Simulation summary

## Mo3CoNi2Si3(010) slab (space group Imm2, no. 44), 6.1 Å thick film
LDA results
work function: 5.0 eV